Calculated properties

GGA-PBEsol gives the band of the bend of OH bonded to Si (mixed with the Si-O stretch of OH bonded to Si; motion of the slab's own bonds; the highest in wavenumber of 3 such; one mode per cell) at the reacting site after the step Hf-O-H* + ZrCl4 → Hf-O-ZrCl3* + HCl (earlier: HfCl4 binds at O-H and loses Cl as HCl, then H2O replaces the grafted group's Cl with OH, releasing HCl (three times)) on α-cristobalite SiO2(101) with 4.9 single silanols per nm² (1.6 nm² cell) (remark: such values missed their lab check in r2SCAN+rVV10; the product may have lower forms) a vibrational frequency in the harmonic approximation of 997 cm^-1.
r²SCAN gives Li on Zn's site next to W on In's site in InGaZnO4 in P2/m (with its cations ordered, in its lowest form at each charge) (remark: one charge would lose its carrier to a band; not checked against measurements) a (+1/0) charge transition level above the VBM of 2.14 eV, a dε(+1/0)/dP, referenced to the VBM of -15 meV/GPa and a pressure coefficient of the energy separation from the (+1/0) level up to the CBM of 35 meV/GPa.